{"formula": "NH3 adsorbed on Ru(0001) precovered with 0.6 cymene per nm²", "case": "1.59 nm² cell, cymene: p-cymene", "xc": "rev-vdW-DF2", "net Bader charge on the adsorbate [e]": 0.11, "work function change on adsorption [eV]": -0.38, "highest harmonic wavenumber of the adsorbate [cm-1]": 3423}
{"formula": "Ir(cyclo[CCHCHCHCH]) adsorbed on Ir(111)", "xc": "rev-vdW-DF2", "net Bader charge on the adsorbate [e]": -0.18, "work function change on adsorption (one adsorbate per 1.03 nm²) [eV]": -1.09, "highest harmonic wavenumber of the adsorbate [cm-1]": 3099}